First-principles data

Crystal; Case; Functional; Remark; Result
formation of HCO* and OH* from HCOOH* on molybdenum (110) precovered with CH2CHCH2 at an areal density of 2.7 × 10¹⁴ cm⁻²; 1.12 nm² of surface per periodic cell; optB88-vdW//rev-vdW-DF2; the same calculation in rev-vdW-DF2 missed its lab check on clean surfaces' barriers; "reverse activation barrier from the separately adsorbed products 1.76 eV; energy of the transition state relative to the gas-phase reactant -1.28 eV; energy of the transition state less that on the clean surface, both relative to the gas 0.22 eV"
the reaction Ru(PF3)5* → Ru(PF3)4* + PF3* on Ru(0001) precovered with 7.5 O per nm²; 1.59 nm² cell; rev-vdW-DF2; "this method missed its lab check on clean surfaces' barriers; an adsorbed state may be short-lived"; reverse activation barrier from the separately adsorbed products 2.26 eV
reaction HF* → F* + H* on Si-terminated tetragonal MoSi2(112) precovered with 14.5 F per nm²; 1.24 nm² of surface per periodic cell; r²SCAN+rVV10//rev-vdW-DF2; "the same calculation in rev-vdW-DF2 missed its lab check on clean surfaces' barriers; the surface itself rearranges; the layer has a lower arrangement that the search missed; the layer rearranges into a higher form than its reference, and a lower one may exist; may include a further rebuilding of the surface"; reverse activation barrier from the separately adsorbed products 2.27 eV
RhCl(ads) → Rh(ads) + Cl(ads) on O-covered Rh(211) (7.5 O atoms/nm²); 1.07 nm² of surface per periodic cell; optB88-vdW//rev-vdW-DF2; "the same calculation in rev-vdW-DF2 missed its lab check on clean surfaces' barriers; the barrier may be far too high, as the path may not begin at the reactant's lowest pose; the surface itself rearranges; the layer rearranges into a higher form than its reference, and a lower one may exist"; "reverse activation barrier from the separately adsorbed products 0.30 eV; energy of the transition state less that on the clean surface, both relative to the gas 1.07 eV"
the reaction SiH4* → SiH3* + H* on Si-terminated C54-TiSi2(111) precovered with 4.4 CH3CH(CH3)O per nm²; 1.36 nm² cell; RPBE//rev-vdW-DF2; "the surface itself rearranges; an adsorbed state may be short-lived; the layer has a lower arrangement that the search missed; counts from the reactant's rearranged layer; the top may be too high, as its layer is in a higher form than the reactant's; the search may have missed a lower arrangement of the layer"; reverse activation barrier from the separately adsorbed products 0.64 eV